K2BeF4 (Pnma, no. 62) by r2SCAN meta-GGA => electron band mass 0.57 m₀
TiNb2Zn (P4mm, no. 99) by r2SCAN meta-GGA => net magnetization 0.0 Bohr magnetons per atom
Ta2MoO6 (P42/mnm) by r²SCAN+U => VB1–VB2 splitting in the spin channel of the VBM 0.94 eV
C7H10S2 (Fdd2, no. 43) by r²SCAN+rVV10 => ΔE_hull 137 meV/atom, atomization energy per atom 4.43 eV/atom, calculated density 1.47 g/cc
LiTl2HgBr5 (Cmc2_1, no. 36) by r²SCAN+rVV10 => normalized first moment of the occupied Br 4p projected density of states about the VBM -1.99 eV
RbUO3Cl (P2_1/m, no. 11) by r²SCAN shifted to the HSE06 gap + spin-orbit coupling => direct absorption onset at α = 1 μm⁻¹ 3.39 eV, theoretical onset energy in excess of the band gap E_g 0.02 eV, direct absorption onset at α = 10 μm⁻¹ 3.82 eV, direct absorption coefficient at 589 nm 0.00 per μm, photovoltaic efficiency limit of a 0.5 μm film from direct optical transitions 1.5 %
K2FeSnCl6 (P-1, no. 2) by r²SCAN+U+rVV10 shifted to the HSE06 gap => zero-frequency electronic refractive index 1.88, ε_inf 3.53, index of refraction at 589 nm 1.95, Δn(λ → ∞) 0.027, optical anisotropy Δn (589 nm) 0.029, Abbe no. 17
RbTcHCl6 (P1) by r²SCAN+rVV10 => hole effective mass at 6° from [01−1] 2.7 m₀, hole effective mass at 3° from [011] 6.6 m₀, hole effective mass m_h* at 4° from the (100) normal 31 m₀
Sr2Pt4ZnGa3 (P-4m2) by r2SCAN meta-GGA => DOS at E_F with SOC 0.49 per eV per atom
C24H34Cl4N2O4Ti (P-1, no. 2) by r²SCAN + spin-orbit coupling => spin splitting of the valence band 0.00 meV, α (VB spin splitting) 0.00 eV Å, magnitude of the conduction-band spin splitting 0.00 meV, conduction-band spin-splitting coefficient α 0.00 eV Å
Li3HoBi2S6 (C2/m, no. 12) by r2SCAN meta-GGA (remark: 4f levels left out) => ΔE_hull 3 meV/atom, calculated density 5.22 g/cc, formation energy with SOC -1.222 eV/atom
CdTiO3 (Pmc2_1, no. 26) by r2SCAN meta-GGA => average Bader volume per Cd atom 13.4 Å^3, average Bader volume per Ti atom 6.8 Å^3, average Bader volume per O atom 11.6 Å^3
YZr2Al6 (P6/mmm, no. 191) by r2SCAN meta-GGA => zz component of the Y electric-field-gradient tensor in its principal axis system -7.06 ×10²¹ V/m², (V_xx − V_yy)/V_zz at the Y site 0.00, zz component of the Zr electric-field-gradient tensor in its principal axis system -7.76 ×10²¹ V/m², (V_xx − V_yy)/V_zz at the Zr site 0.00, modulus of the zirconium nuclear quadrupole coupling e²Qq/h 33.0 MHz, Zr NQR frequency ν_NQR (highest line) 9.90 MHz
PdSiSe (Pca2_1, no. 29) by r²SCAN shifted to the HSE06 gap => real part of the refractive index for E ∥ a at 589 nm 4.90, n_b(589 nm) 5.63, index of refraction along c at a wavelength of 589 nm 4.97
Ni9IrPt2 (P4/mmm, no. 123) by r2SCAN meta-GGA => size of the spin moment per nickel atom with spin-orbit interaction included 0.92 Bohr magnetons, size of the spin moment per iridium atom with spin-orbit interaction included 0.84 Bohr magnetons, size of the spin moment per platinum atom with spin-orbit interaction included 0.34 Bohr magnetons, total spin magnetization with SOC 9.29 μB per formula unit
AgBiSbS4 (Imma, no. 74) by r²SCAN+rVV10 => elastic stiffness C11 83.0 GPa, elastic stiffness C12 44.5 GPa, elastic stiffness C13 51.4 GPa, elastic stiffness C22 89.4 GPa, elastic stiffness C23 62.2 GPa, elastic stiffness C33 80.5 GPa
Sr2Pt6SnSi (C2/m) by r2SCAN meta-GGA => Fermi-level DOS projected onto Sr 4d orbitals (per eV per Sr atom) 0.14, Fermi-level DOS projected onto Pt 5d orbitals (per eV per Pt atom) 0.20, Fermi-level DOS projected onto Sn 5s orbitals (per eV per Sn atom) 0.027, Fermi-level DOS projected onto Sn 5p orbitals (per eV per Sn atom) 0.33, Fermi-level DOS projected onto Si 3p orbitals (per eV per Si atom) 0.25
BaCo2P2 (I4/mmm, no. 139) by r2SCAN meta-GGA => elastic stiffness C11 187 GPa, elastic stiffness C12 23.4 GPa, elastic stiffness C13 63.6 GPa, elastic stiffness C33 131 GPa, elastic stiffness C44 50.0 GPa, elastic stiffness C66 62.6 GPa
Ag4Au2Sn (C2/m), 119Sn Mössbauer spectrum by r2SCAN meta-GGA => δ_IS (Sn, rel. to CaSnO3 or SnO2) 1.86 mm/s, quadrupolar splitting for Sn -0.83 mm/s, zz component of the Sn electric-field-gradient tensor in its principal axis system 9.97 ×10²¹ V/m², (V_xx − V_yy)/V_zz at the Sn site 0.12
YMgAgCd (F-43m) by r2SCAN meta-GGA => unscreened Drude plasma energy 4.96 eV, lowest volume plasmon energy E_p 10.66 eV, −ε_1/ε_2 at 633 nm 0.49, solar absorptance α_s (opaque) 41 %, T_lum (film thickness 10 nm) 49 %, interband ε_2 averaged over 800–2500 nm 31
Sr2MnAlO5 (Ima2, no. 46) by r²SCAN+U => a-axis hole mass m_h,a 3.8 m₀, hole effective mass along the b axis 5.4 m₀, hole effective mass along c 5.7 m₀
Ba2SrLaO4 (P2/m, no. 10) by r2SCAN meta-GGA => CIELAB lightness 23, CIELAB a* 28, colour coordinate b* -3, CIELAB chroma C* 28
C18H20N4O8 (P-1, no. 2) by r²SCAN+rVV10 => compression modulus 14 GPa
BaCu(SeO3)2 (C2/c, no. 15) by r2SCAN meta-GGA => B/G 2.51, compressional wave velocity 3.82 km/s, transverse sound velocity 1.95 km/s, average elastic wave velocity v_m 2.18 km/s, T_Debye 254 K, amorphous limit of the lattice thermal conductivity 0.66 W/mK